Calculated properties

| Crystal | System | Functional | Bader partial charge of the reacting oxygen atom at the transition state [e] | Bader partial charge of the reacting hydrogen atom at the transition state [e] | Bader partial charge of the reacting silicon atom at the transition state [e] | Bader partial charge of the reacting nitrogen atom at the transition state [e] |
|---|---|---|---|---|---|---|
| α-cristobalite SiO2(101) with 4.9 Q3 silanols (single Si-OH) per nm² | reaction O-H* + SiMe3(NHSiMe3) → O-SiMe3* + SiMe3(NH2) (first ligand exchange), cell cross-section 1.63 nm² parallel to the surface | r2SCAN+rVV10 | -1.61 | 0.46 | 2.99 | -1.66 |